At the r2SCAN on HSE06 geometries level, S on O's site next to interstitial O in α-quartz SiO2 (P3221) (charge +1, spin 1/2, about C1 symmetry, nucleus: O with 2 Si at 1.62 Å, 3.07 Å from the atom with the most spin) shows a quadrupolar coupling constant χ of oxygen-17 of -4.98 MHz and a local spin population from Voronoi analysis of 0.026 electrons.